Computed values

Formula & Space group & Method & Bulk modulus [GPa] \\
\hline
yttrium gallium oxide (YGaO$_{3}$) & R3c & SevenNet-l3i5 (machine-learned potential) & 130 \\